First-principles data

Crystal & Symmetry & Case & Method & Remark & Result \\
\hline
Ca2Ta2O7 & Fd-3m & +0.8% uniaxial strain along [111] & DFT (PBEsol) & - & mean electron mass 0.69 electron masses \\
trigonal BaHg$_{2}$P$_{2}$ & P$\bar{3}$m1, no. 164 & on the lattice of RaHg2P2 & HSE06 hybrid DFT & - & computed band gap 0.00 eV \\
trigonal Sr$_{2}$ZnO$_{3}$ & P$\bar{3}$m1, no. 164 & - & SevenNet-l3i5 (machine-learned potential) & - & lowest optical phonon at the zone centre (negative if imaginary) -33.06 cm⁻¹ \\
orthorhombic MgHfTiO$_{5}$ & Cmc2$_{1}$, no. 36 & +2.4% biaxial strain in the (001) plane, other dimensions held & r2SCAN meta-GGA & - & hole mass (harmonic mean over directions) 1.060 m_e; energy relative to the unstrained cell 17.52 meV/atom; mean in-plane stress, positive in tension 9.363 GPa \\
ScBi3Ru2O9 & C2/m & - & HSE06 hybrid DFT & - & density of states within about 0.4 eV of the Fermi level 0.092 states/eV per atom; spin polarisation near the Fermi level -69.66 %; largest spin moment on one atom 0.712 μB \\
monoclinic VHf$_{2}$SeS$_{5}$ & Cm, no. 8 & at 1 GPa & DFT (PBEsol) & - & computed band gap 0.00 eV \\
orthorhombic NiCo$_{3}$Si$_{8}$ & Cmmm, no. 65 & -2.4% biaxial strain in the (001) plane & DFT-LDA & - & computed band gap 0.00 eV \\
monoclinic Hf$_{2}$N$_{2}$O & C2/m, no. 12 & - & r2SCAN meta-GGA & - & shortest distance from Hf to its first shell of neighbours 2.044 Å; longest distance from Hf to its first shell of neighbours 2.410 Å \\
trigonal MoSn$_{3}$Se$_{8}$ & P3m1, no. 156 & - & HSE06 hybrid DFT & doubtful: it includes the strain energy of another functional's geometry & energy of formation -0.30 eV per atom \\
tetragonal BaSe$_{2}$S & P$\bar{4}$2$_{1}$m, no. 113 & - & DFT (PBEsol) & - & hole mass (harmonic mean over directions) 0.744 m_e \\
trigonal KOsAlH$_{6}$ & P312, no. 149 & - & HSEsol & - & computed smallest direct gap 3.551 eV \\
orthorhombic EuCd$_{2}$ & Imma, no. 74 & - & DFT (PBEsol) & - & density of states within about 0.4 eV of the Fermi level 2.084 states/eV per atom; spin polarisation near the Fermi level 73.46 %; shear modulus (Hill average) 22.35 GPa; Young's modulus (Hill average) 56.49 GPa; largest spin moment on one atom 6.877 μB; Poisson's ratio (Hill average) 0.264 \\
tetragonal CrPt$_{5}$ & P4/mmm, no. 123 & +1% biaxial strain in the (001) plane, other dimensions held & WC & - & density of states within about 0.2 eV of the Fermi level 1.265 states/eV per atom; spin polarisation near the Fermi level 5.62 % \\
ZrTiAs2Se2 & C2/m & - & MS-B86bl & doubtful: it includes the strain energy of another functional's geometry & energy relative to the Imm2 order 1.578 meV/atom \\
monoclinic ordered Sb$_{2}$S$_{0.5}$Se$_{0.5}$Te$_{2}$ & Cm, no. 8 & - & PET-MAD-S 1.6+D3(BJ) (machine-learned potential) & - & bulk modulus 33 GPa \\
RuSe4 & C2/m & -1.5% biaxial strain in the (001) plane & r2SCAN+rVV10 & - & volume 20.8 Å³ per atom \\